SrSiAs2, (110) film, about 10 Å thick (on the ordered crystal's own axes), with P for the outermost As by HSE06 → E_vac − E_CBM 2.77 eV
hexagonal FrScSe2 (space group P63/mmc, #194), (11-20) surface, 6.0 Å thin film by HSE06 → E_vac − E_CBM 2.00 eV